* calcium nickel indium antimonide Ca2Ni4InSb3 (space group P-4m2), Sb_{Ni}^{0} defect (site 2 of 3), 30-atom supercell, referenced to the pure elements: GGA-PBEsol formation enthalpy 1.8 eV